Simulation summary

compound  space group  case  theory  remark  result
wurtzite GaN  P63mc  F on N's site next to P on N's site, charge +1, spin 1/2, about C1 symmetry, nucleus: Ga with 4 N at 1.93 to 1.95 Å, 5.17 Å from the atom with the most spin  PBEsol on HSE06 geometries  this charge is never the stable one; the sign means little, as η is near 1  quadrupole coupling eQVzz/h of ⁶⁹Ga -5.42 MHz
beta-gallium oxide  C2/m, monoclinic  Sr_{Ga} center, charge 0, spin 1/2, on the Ga site with 6 O at a mean 2.00 Å, about C1 symmetry, nucleus: Ga with 4 O at 1.81 to 1.90 Å, 1.9 Å from the atom with the most spin  PBEsol on HSE06 geometries  a lower, rearranged state exists  quadrupole coupling eQVzz/h of ⁶⁹Ga 21.3 MHz; net spin on the atom (in its Voronoi cell) -0.002 electrons